DFT results

Ga2YLaCa2O8 [P21/m], ion: Mn2+ by r2SCAN+U, scaled to measurement -> E_em(Mn²⁺) from r²SCAN+U 1.81 eV
hafnium tungsten boride Hf2WB6 [R-3m] by r2SCAN -> mass per unit volume 11.85 g/cc, decomposition energy (negative if stable) 100 meV/atom, E_coh 7.16 eV atom⁻¹, DOS(E_F) 0.25 per eV per atom
Ti5O7 [C2/m] by r2SCAN+U -> computed band-gap energy 0.00 eV
CuLaGeN [P4/nmm], (111)-oriented surface by r2SCAN (remark: on (111), nearest to La and N) -> r2SCAN dissociative adsorption energy of NH3 (adjacent fragments) -0.44 eV
iridium thallium arsenide Ir2TlAs2 [I4/mmm] by r2SCAN -> modulus of rigidity (G) 31 GPa, E-modulus 81 GPa
Be4TeSe3 [I-42m] by r2SCAN+rVV10 -> modulus of rigidity (G) 53 GPa, E-modulus 128 GPa
neodymium aluminum oxide Nd15Al16O48 [R32], (01-12)-oriented surface by r2SCAN -> surface energy 1.41 J m-2
Mn7Ni5Al4 intermetallic [P-43m] by r2SCAN -> volume 12.7 Å³ per atom
Hg3CdZn4Se8 [P-4] by r2SCAN+rVV10 -> bulk elastic modulus 60 GPa
Zr8Ge8Sb2AsTe5 [Cmm2] by PBEsol -> bulk elastic modulus 104 GPa
Zr30KGe8N10Te4 [P2/m] by r2SCAN -> formation energy per atom -1.29 eV atom⁻¹
Al5As3Se3 [Pmc21], (210)-oriented surface by r2SCAN+rVV10 (remark: perhaps lowered by a distortion) -> surface energy 0.73 J m-2
Ta2O5 [I-4] by r2SCAN -> high-frequency dielectric constant ε_∞ (r2SCAN) 4.60; vs measured: Ta2O5 (phase not stated): electronic permittivity 4.84 (refractive index squared)
scandium hafnium nitride Sc15Hf11N27 [P3m1] by r2SCAN+rVV10 -> formation energy per atom -2.16 eV atom⁻¹
yttrium aluminum nitride Y2AlN3 [Pnma], neutral N-site vacancy (V_N), N-rich limit by r2SCAN -> formation enthalpy 2.87 eV
KPtGa2 intermetallic [P21/c] by HSE06 -> computed lowest direct bandgap 0.22 eV
ordered Cd0.5Zn0.5SiP2 [I-4], As-on-Si substitution (As_Si) by r2SCAN, against HSE06's band edges -> dopant donor ionization energy E_C − E_D 0.75 eV, trap depth of the deepest defect level, relative to the nearest band edge 0.75 eV, acceptor level position above E_v 1.82 eV
FeAl5B3As9O36 [C2] by r2SCAN+U -> mass per unit volume 3.60 g/cc, decomposition energy (negative if stable) 25 meV/atom
ordered Ga1.5Al0.5O3 [R-3] by DD-r2SCANH with spin-orbit coupling -> E_g^dir − E_g (DD-r2SCANH) 0.13 eV
Ta12MoO33 [C2] by r2SCAN, an upper bound -> E_nonpolar − E_polar 84.8 meV/atom, energy barrier for polarization reversal 84.8 meV/atom
magnesium vanadium oxide Mg15V2O18 [C2/m], ion: Cu, by: interstitial, directions: 1 by a search for hops corrected in HSE06 (with a learned potential, which alone relaxed some or all structures) -> HSE06 migration barrier of interstitial Cu along the lowest-energy path 3.36 eV
rubidium lanthanum palladium arsenide Rb2LaPd5As2 [Cmcm] by r2SCAN -> mass per unit volume 7.01 g/cc, decomposition energy (negative if stable) -20 meV/atom, E_coh 3.85 eV atom⁻¹, DOS(E_F) 0.23 per eV per atom
lanthanum bismuth selenide La4BiSe3 [Pmmm] by r2SCAN+rVV10 -> modulus of rigidity (G) 35 GPa, E-modulus 90 GPa
zirconium platinum silicide ZrPt5Si [P4/mmm] by r2SCAN -> volume 15.9 Å³ per atom
TaPd8Cu6 intermetallic [P-31m] by r2SCAN -> volume 13.8 Å³ per atom
calcium titanium niobium nitride CaTi2Nb4N10 [Cm], interstitial He (He_i) by r2SCAN (remark: in a cell of 34 atoms) -> E_b of one added He atom -0.49 eV, excess volume of the cell with one added He atom over the pristine cell 0.9 Å3
HgCd35Te28Se8 [P-4m2] by r2SCAN+rVV10 -> bulk elastic modulus 42 GPa
SrLaHfTaO7 [Imma], (010) surface by r2SCAN -> surface energy 1.29 J m-2
chromium tungsten oxide Cr2W3O12 [Pbcn] by r2SCAN -> mass per unit volume 5.11 g/cc, decomposition energy (negative if stable) 32 meV/atom, E_coh 6.15 eV atom⁻¹
tungsten arsenide WAs2 [C2/m] by r2SCAN -> modulus of rigidity (G) 95 GPa, E-modulus 238 GPa
Ti3Hg2B4 [Immm] by r2SCAN -> bulk elastic modulus 125 GPa
B4Se3S3 [P-62c] by optB86b-vdW -> computed band-gap energy 1.85 eV